DFT results

| crystal | system | functional | remark | result |
|---|---|---|---|---|
| amorphous form of InGaZnO4 | In atom (with a share of the trapped electrons; neighbours O at 2.19, 2.33, 2.37 and 2.40 Å; nearest metal Zn at 2.68 Å; 2.04 Å from the defect) at an O vacancy holding one H (charge -1; as H on metal; the missing O was bonded to 1 In, 1 Ga and 2 Zn; nearest metals Ga at 2.0 Å, In at 2.1 Å, Zn at 2.3 Å, Zn at 2.4 Å and In at 3.6 Å) | LAK on r²SCAN geometries | such values missed their lab check, which had only other elements; a learned potential made the glass; it may ionize in a larger cell; metals trap two of the electrons, and in HSE06 such forms are almost never as stable as charge +1 | ¹¹⁵In quadrupolar coupling constant C_Q -331 MHz; electric field gradient asymmetry parameter 0.13 |
| amorphous indium gallium zinc oxide with an atomic ratio of In:Ga:Zn = 10:1:1 | In atom (with a share of the trapped electrons; neighbours O at 2.10, 2.19, 2.29 and 2.38 Å; nearest metal Ga at 3.05 Å; 4.1 Å from the defect) at interstitial H (charge -1; as a hydroxyl; nearest metals Zn at 2.3 Å, Ga at 2.4 Å, In at 2.6 Å, In at 2.6 Å and In at 2.9 Å) | HSE06 on r²SCAN geometries | such values missed their lab check, which had only other elements; a learned potential made the glass; it may ionize in a larger cell; metals trap two of the electrons, and in HSE06 such forms are almost never as stable as charge +1; includes a lasting rearrangement of the glass; the sign means little, as η is near 1 | ¹¹⁵In quadrupolar coupling constant C_Q 335 MHz; electric field gradient asymmetry parameter 0.90 |
| amorphous indium gallium zinc oxide with an atomic ratio of In:Ga:Zn = 2:1:1 | In atom (bonded to 6 O; 3.44 Å from the defect) at an O vacancy holding one H (charge -1; as H on metal; the missing O was bonded to 1 In, 1 Ga and 1 Zn; nearest metals In at 2.2 Å, In at 2.6 Å, Ga at 3.3 Å, Zn at 3.6 Å and Ga at 3.8 Å) | r²SCAN | such values missed their lab check, which had only other elements; a learned potential made the glass; it may ionize in a larger cell; metals trap two of the electrons, and in HSE06 such forms are almost never as stable as charge +1; includes a lasting rearrangement of the glass | ¹¹⁵In quadrupolar coupling constant C_Q -137 MHz; electric field gradient asymmetry parameter 0.46 |
| a-InGaO (In:Ga = 3:1) | In atom (bonded to 6 O at 2.03 to 2.56 Å), sample 2, generated by quenching, no defect introduced | HSE06 on r²SCAN geometries | such values missed their lab check, which had only other elements; a learned potential made the glass | ¹¹⁵In quadrupolar coupling constant C_Q -216 MHz |
| amorphous indium gallium zinc oxide with an atomic ratio of In:Ga:Zn = 4:1:1 | In atom (bonded to 5 O and 1 H; to 6 O without the defect; 2.14 Å from the defect) at an O vacancy holding two H (charge +2; as one H on metal and a hydroxyl; the missing O was bonded to 3 In and 1 Ga; nearest metals In at 2.2 Å, In at 2.2 Å, In at 2.3 Å, Ga at 2.4 Å and In at 3.1 Å) | r²SCAN | such values missed their lab check, which had only other elements; a learned potential made the glass | ¹¹⁵In quadrupolar coupling constant C_Q 201 MHz; electric field gradient asymmetry parameter 0.63 |
| amorphous form of In2O3 | In atom (bonded to 6 O; 3.85 Å from the defect) at an O vacancy holding one H (charge -1; as H on metal; the missing O was bonded to 3 In; nearest metals In at 1.4 Å, In at 1.9 Å, In at 2.3 Å, In at 3.1 Å and In at 3.8 Å) | LAK on r²SCAN geometries | such values missed their lab check, which had only other elements; a learned potential made the glass; metals trap two of the electrons, and in HSE06 such forms are almost never as stable as charge +1 | ¹¹⁵In quadrupolar coupling constant C_Q -287 MHz |
| amorphous indium gallium zinc oxide with an atomic ratio of In:Ga:Zn = 5:1:6 | In atom (bonded to 5 O; to 6 O without the defect; 2.45 Å from the defect) at an O vacancy (charge +2; the missing O was bonded to 3 In and 1 Zn; nearest metals In at 2.4 Å, In at 2.5 Å, Zn at 2.7 Å, In at 2.9 Å and Zn at 3.1 Å) | r²SCAN | such values missed their lab check, which had only other elements; a learned potential made the glass | ¹¹⁵In quadrupolar coupling constant C_Q 272 MHz; electric field gradient asymmetry parameter 0.76 |
| amorphous indium gallium zinc oxide with an atomic ratio of In:Ga:Zn = 4:2:3 | In atom (bonded to 4 O and 1 H; to 5 O without the defect; 2.32 Å from the defect) at interstitial H (charge -1; as H on metal; nearest metals In at 2.0 Å, In at 2.0 Å, In at 2.3 Å, Zn at 3.0 Å and Zn at 3.0 Å) | HSE06 on r²SCAN geometries | such values missed their lab check, which had only other elements; a learned potential made the glass; usually not the lowest form at this charge; includes a lasting rearrangement of the glass | ¹¹⁵In quadrupolar coupling constant C_Q 233 MHz |